First-principles data

- gaseous Ru(dmae), name: (2-dimethylaminoethoxo)ruthenium: binary-encounter-Bethe (BEB) theory on Hartree-Fock orbitals with an ωB97M-V threshold (remark: not checked against measurements; Hartree-Fock's electronic state may differ from DFT's; a ground state's spin is unsure) electron-impact ionization rate coefficient (Maxwellian electrons, kT = 2 eV) 1.5e-15 m³/s, electron-impact ionization rate coefficient (Maxwellian electrons, kT = 3 eV) 7.8e-15 m³/s, electron-impact ionization rate coefficient (Maxwellian electrons, kT = 5 eV) 3.7e-14 m³/s, electron-impact ionization rate coefficient (Maxwellian electrons, kT = 10 eV) 1.6e-13 m³/s
- gaseous AlMe2(OH), name: hydroxodimethylaluminium: binary-encounter-Bethe (BEB) theory on Hartree-Fock orbitals with an ωB97M-V threshold (remark: not checked against measurements) electron-impact ionization rate coefficient (Maxwellian electrons, kT = 2 eV) 1.9e-16 m³/s, electron-impact ionization rate coefficient (Maxwellian electrons, kT = 3 eV) 1.7e-15 m³/s, electron-impact ionization rate coefficient (Maxwellian electrons, kT = 5 eV) 1.2e-14 m³/s, electron-impact ionization rate coefficient (Maxwellian electrons, kT = 10 eV) 6.9e-14 m³/s
- gaseous Mo(CO)2(NH3), name: amminedicarbonylmolybdenum: binary-encounter-Bethe (BEB) theory on Hartree-Fock orbitals with an ωB97M-V threshold (remark: not checked against measurements; Hartree-Fock's electronic state may differ from DFT's; a ground state's spin is unsure) electron-impact ionization rate coefficient (Maxwellian electrons, kT = 2 eV) 2.5e-15 m³/s, electron-impact ionization rate coefficient (Maxwellian electrons, kT = 3 eV) 1.1e-14 m³/s, electron-impact ionization rate coefficient (Maxwellian electrons, kT = 5 eV) 4.1e-14 m³/s, electron-impact ionization rate coefficient (Maxwellian electrons, kT = 10 eV) 1.5e-13 m³/s
- gaseous W(CO)4(PH3), name: tetracarbonyl(phosphine)tungsten: binary-encounter-Bethe (BEB) theory on Hartree-Fock orbitals with an ωB97M-V threshold (remark: not checked against measurements; Hartree-Fock's electronic state may differ from DFT's) electron-impact ionization rate coefficient (Maxwellian electrons, kT = 2 eV) 1.4e-15 m³/s, electron-impact ionization rate coefficient (Maxwellian electrons, kT = 3 eV) 7.4e-15 m³/s, electron-impact ionization rate coefficient (Maxwellian electrons, kT = 5 eV) 3.4e-14 m³/s, electron-impact ionization rate coefficient (Maxwellian electrons, kT = 10 eV) 1.5e-13 m³/s
- gaseous B(vinyl)3, name: trivinylborane: binary-encounter-Bethe (BEB) theory on Hartree-Fock orbitals with an ωB97M-V threshold (remark: not checked against measurements) electron-impact ionization rate coefficient (Maxwellian electrons, kT = 2 eV) 4.3e-16 m³/s, electron-impact ionization rate coefficient (Maxwellian electrons, kT = 3 eV) 3.4e-15 m³/s, electron-impact ionization rate coefficient (Maxwellian electrons, kT = 5 eV) 2.2e-14 m³/s, electron-impact ionization rate coefficient (Maxwellian electrons, kT = 10 eV) 1.1e-13 m³/s
- gaseous Cr(acac)3, name: tris(acetylacetonato)chromium: binary-encounter-Bethe (BEB) theory on Hartree-Fock orbitals with an ωB97M-V threshold (remark: not checked against measurements; its ionization threshold is unsure; Hartree-Fock's electronic state may differ from DFT's) electron-impact ionization rate coefficient (Maxwellian electrons, kT = 2 eV) 1.5e-15 m³/s, electron-impact ionization rate coefficient (Maxwellian electrons, kT = 3 eV) 9.4e-15 m³/s, electron-impact ionization rate coefficient (Maxwellian electrons, kT = 5 eV) 5.5e-14 m³/s, electron-impact ionization rate coefficient (Maxwellian electrons, kT = 10 eV) 2.8e-13 m³/s
- gaseous GaH2F, name: fluorodihydridogallium: binary-encounter-Bethe (BEB) theory on Hartree-Fock orbitals with an ωB97M-V threshold (remark: not checked against measurements) electron-impact ionization rate coefficient (Maxwellian electrons, kT = 2 eV) 4.8e-17 m³/s, electron-impact ionization rate coefficient (Maxwellian electrons, kT = 3 eV) 5.2e-16 m³/s, electron-impact ionization rate coefficient (Maxwellian electrons, kT = 5 eV) 4.2e-15 m³/s, electron-impact ionization rate coefficient (Maxwellian electrons, kT = 10 eV) 2.5e-14 m³/s
- gaseous GaCl(OMe), name: chloro(methoxo)gallium: binary-encounter-Bethe (BEB) theory on Hartree-Fock orbitals with an ωB97M-V threshold (remark: not checked against measurements) electron-impact ionization rate coefficient (Maxwellian electrons, kT = 2 eV) 2.3e-16 m³/s, electron-impact ionization rate coefficient (Maxwellian electrons, kT = 3 eV) 1.9e-15 m³/s, electron-impact ionization rate coefficient (Maxwellian electrons, kT = 5 eV) 1.3e-14 m³/s, electron-impact ionization rate coefficient (Maxwellian electrons, kT = 10 eV) 6.7e-14 m³/s
- gaseous Zn(CH2Ph)Cl, name: (benzyl)chlorozinc: binary-encounter-Bethe (BEB) theory on Hartree-Fock orbitals with an ωB97M-V threshold (remark: not checked against measurements) electron-impact ionization rate coefficient (Maxwellian electrons, kT = 2 eV) 7e-16 m³/s, electron-impact ionization rate coefficient (Maxwellian electrons, kT = 3 eV) 4.9e-15 m³/s, electron-impact ionization rate coefficient (Maxwellian electrons, kT = 5 eV) 2.9e-14 m³/s, electron-impact ionization rate coefficient (Maxwellian electrons, kT = 10 eV) 1.4e-13 m³/s
- gaseous InMe3(OMe2), name: (dimethyl ether)trimethylindium: binary-encounter-Bethe (BEB) theory on Hartree-Fock orbitals with an ωB97M-V threshold (remark: not checked against measurements) electron-impact ionization rate coefficient (Maxwellian electrons, kT = 2 eV) 7.2e-16 m³/s, electron-impact ionization rate coefficient (Maxwellian electrons, kT = 3 eV) 4.8e-15 m³/s, electron-impact ionization rate coefficient (Maxwellian electrons, kT = 5 eV) 2.8e-14 m³/s, electron-impact ionization rate coefficient (Maxwellian electrons, kT = 10 eV) 1.4e-13 m³/s
- gaseous tmeda, name: tetramethylethylenediamine: binary-encounter-Bethe (BEB) theory on Hartree-Fock orbitals with an ωB97M-V threshold (remark: not checked against measurements) electron-impact ionization rate coefficient (Maxwellian electrons, kT = 2 eV) 5.6e-16 m³/s, electron-impact ionization rate coefficient (Maxwellian electrons, kT = 3 eV) 3.9e-15 m³/s, electron-impact ionization rate coefficient (Maxwellian electrons, kT = 5 eV) 2.5e-14 m³/s, electron-impact ionization rate coefficient (Maxwellian electrons, kT = 10 eV) 1.3e-13 m³/s
- gaseous AlMe2(nPr), name: dimethyl(propyl)aluminium: binary-encounter-Bethe (BEB) theory on Hartree-Fock orbitals with an ωB97M-V threshold (remark: not checked against measurements) electron-impact ionization rate coefficient (Maxwellian electrons, kT = 2 eV) 4e-16 m³/s, electron-impact ionization rate coefficient (Maxwellian electrons, kT = 3 eV) 3.3e-15 m³/s, electron-impact ionization rate coefficient (Maxwellian electrons, kT = 5 eV) 2.3e-14 m³/s, electron-impact ionization rate coefficient (Maxwellian electrons, kT = 10 eV) 1.2e-13 m³/s
- gaseous RuF, name: ruthenium monofluoride: binary-encounter-Bethe (BEB) theory on Hartree-Fock orbitals with an ωB97M-V threshold (remark: not checked against measurements; its ionization threshold is unsure; Hartree-Fock's electronic state may differ from DFT's) electron-impact ionization rate coefficient (Maxwellian electrons, kT = 2 eV) 3.1e-16 m³/s, electron-impact ionization rate coefficient (Maxwellian electrons, kT = 3 eV) 2e-15 m³/s, electron-impact ionization rate coefficient (Maxwellian electrons, kT = 5 eV) 1.1e-14 m³/s, electron-impact ionization rate coefficient (Maxwellian electrons, kT = 10 eV) 5.2e-14 m³/s
- gaseous WCl3(OH), name: trichloro(hydroxo)tungsten: binary-encounter-Bethe (BEB) theory on Hartree-Fock orbitals with an ωB97M-V threshold (remark: not checked against measurements; Hartree-Fock's electronic state may differ from DFT's) electron-impact ionization rate coefficient (Maxwellian electrons, kT = 2 eV) 3e-16 m³/s, electron-impact ionization rate coefficient (Maxwellian electrons, kT = 3 eV) 2.5e-15 m³/s, electron-impact ionization rate coefficient (Maxwellian electrons, kT = 5 eV) 1.7e-14 m³/s, electron-impact ionization rate coefficient (Maxwellian electrons, kT = 10 eV) 9.6e-14 m³/s
- gaseous BMeF2, name: difluoro(methyl)borane: binary-encounter-Bethe (BEB) theory on Hartree-Fock orbitals with an ωB97M-V threshold (remark: not checked against measurements) electron-impact ionization rate coefficient (Maxwellian electrons, kT = 2 eV) 2.3e-17 m³/s, electron-impact ionization rate coefficient (Maxwellian electrons, kT = 3 eV) 3.4e-16 m³/s, electron-impact ionization rate coefficient (Maxwellian electrons, kT = 5 eV) 3.6e-15 m³/s, electron-impact ionization rate coefficient (Maxwellian electrons, kT = 10 eV) 2.7e-14 m³/s
- gaseous SiCl(NMe2), name: chloro(dimethylamido)silicon: binary-encounter-Bethe (BEB) theory on Hartree-Fock orbitals with an ωB97M-V threshold (remark: not checked against measurements) electron-impact ionization rate coefficient (Maxwellian electrons, kT = 2 eV) 4.3e-16 m³/s, electron-impact ionization rate coefficient (Maxwellian electrons, kT = 3 eV) 3.2e-15 m³/s, electron-impact ionization rate coefficient (Maxwellian electrons, kT = 5 eV) 2e-14 m³/s, electron-impact ionization rate coefficient (Maxwellian electrons, kT = 10 eV) 9.9e-14 m³/s
- gaseous La(NH2), name: amidolanthanum: binary-encounter-Bethe (BEB) theory on Hartree-Fock orbitals with an ωB97M-V threshold (remark: not checked against measurements; its ionization threshold is unsure; Hartree-Fock's electronic state may differ from DFT's) electron-impact ionization rate coefficient (Maxwellian electrons, kT = 2 eV) 7.2e-15 m³/s, electron-impact ionization rate coefficient (Maxwellian electrons, kT = 3 eV) 2.2e-14 m³/s, electron-impact ionization rate coefficient (Maxwellian electrons, kT = 5 eV) 6.2e-14 m³/s, electron-impact ionization rate coefficient (Maxwellian electrons, kT = 10 eV) 1.6e-13 m³/s
- gaseous RuOF, name: fluorooxoruthenium: binary-encounter-Bethe (BEB) theory on Hartree-Fock orbitals with an ωB97M-V threshold (remark: not checked against measurements; Hartree-Fock's electronic state may differ from DFT's; a ground state's spin is unsure) electron-impact ionization rate coefficient (Maxwellian electrons, kT = 2 eV) 9.7e-17 m³/s, electron-impact ionization rate coefficient (Maxwellian electrons, kT = 3 eV) 8.8e-16 m³/s, electron-impact ionization rate coefficient (Maxwellian electrons, kT = 5 eV) 6.5e-15 m³/s, electron-impact ionization rate coefficient (Maxwellian electrons, kT = 10 eV) 3.8e-14 m³/s
- gaseous V(vinyl)Cl3, name: trichloro(vinyl)vanadium: binary-encounter-Bethe (BEB) theory on Hartree-Fock orbitals with an ωB97M-V threshold (remark: not checked against measurements; its ionization threshold is unsure; Hartree-Fock's electronic state may differ from DFT's) electron-impact ionization rate coefficient (Maxwellian electrons, kT = 2 eV) 2.9e-16 m³/s, electron-impact ionization rate coefficient (Maxwellian electrons, kT = 3 eV) 2.7e-15 m³/s, electron-impact ionization rate coefficient (Maxwellian electrons, kT = 5 eV) 1.9e-14 m³/s, electron-impact ionization rate coefficient (Maxwellian electrons, kT = 10 eV) 1.1e-13 m³/s
- gaseous P(OEt)3, name: triethoxyphosphine: binary-encounter-Bethe (BEB) theory on Hartree-Fock orbitals with an ωB97M-V threshold (remark: not checked against measurements) electron-impact ionization rate coefficient (Maxwellian electrons, kT = 2 eV) 3.6e-16 m³/s, electron-impact ionization rate coefficient (Maxwellian electrons, kT = 3 eV) 3.1e-15 m³/s, electron-impact ionization rate coefficient (Maxwellian electrons, kT = 5 eV) 2.3e-14 m³/s, electron-impact ionization rate coefficient (Maxwellian electrons, kT = 10 eV) 1.3e-13 m³/s
- gaseous HfMe, name: methylhafnium: binary-encounter-Bethe (BEB) theory on Hartree-Fock orbitals with an ωB97M-V threshold (remark: not checked against measurements; its ionization threshold is unsure; Hartree-Fock's electronic state may differ from DFT's) electron-impact ionization rate coefficient (Maxwellian electrons, kT = 2 eV) 2e-15 m³/s, electron-impact ionization rate coefficient (Maxwellian electrons, kT = 3 eV) 8.7e-15 m³/s, electron-impact ionization rate coefficient (Maxwellian electrons, kT = 5 eV) 3.2e-14 m³/s, electron-impact ionization rate coefficient (Maxwellian electrons, kT = 10 eV) 1.1e-13 m³/s
- gaseous NbBr2, name: niobium dibromide: binary-encounter-Bethe (BEB) theory on Hartree-Fock orbitals with an ωB97M-V threshold (remark: not checked against measurements; Hartree-Fock's electronic state may differ from DFT's) electron-impact ionization rate coefficient (Maxwellian electrons, kT = 2 eV) 5.2e-16 m³/s, electron-impact ionization rate coefficient (Maxwellian electrons, kT = 3 eV) 3.9e-15 m³/s, electron-impact ionization rate coefficient (Maxwellian electrons, kT = 5 eV) 2.3e-14 m³/s, electron-impact ionization rate coefficient (Maxwellian electrons, kT = 10 eV) 1.1e-13 m³/s
- gaseous BH(OiPr), name: hydrido(isopropoxo)boron: binary-encounter-Bethe (BEB) theory on Hartree-Fock orbitals with an ωB97M-V threshold (remark: not checked against measurements) electron-impact ionization rate coefficient (Maxwellian electrons, kT = 2 eV) 3.8e-16 m³/s, electron-impact ionization rate coefficient (Maxwellian electrons, kT = 3 eV) 2.3e-15 m³/s, electron-impact ionization rate coefficient (Maxwellian electrons, kT = 5 eV) 1.4e-14 m³/s, electron-impact ionization rate coefficient (Maxwellian electrons, kT = 10 eV) 7.2e-14 m³/s
- gaseous MoH(CO), name: carbonylhydridomolybdenum: binary-encounter-Bethe (BEB) theory on Hartree-Fock orbitals with an ωB97M-V threshold (remark: not checked against measurements; Hartree-Fock's electronic state may differ from DFT's) electron-impact ionization rate coefficient (Maxwellian electrons, kT = 2 eV) 6e-16 m³/s, electron-impact ionization rate coefficient (Maxwellian electrons, kT = 3 eV) 3.6e-15 m³/s, electron-impact ionization rate coefficient (Maxwellian electrons, kT = 5 eV) 1.8e-14 m³/s, electron-impact ionization rate coefficient (Maxwellian electrons, kT = 10 eV) 7.3e-14 m³/s